First-principles data

Calculations on tetragonal ZnAg₂Cl₄ (I4̄2m, no. 121) with HISS+SOC yield an elastic Debye temperature of 109.2 K.
Calculations on monoclinic ordered Cd₀.₅Hg₀.₅S₀.₇₅Te₀.₂₅ (Pm, no. 6) with PET-MAD-S 1.6 (machine-learned potential) yield an elastic Debye temperature of 158.9 K.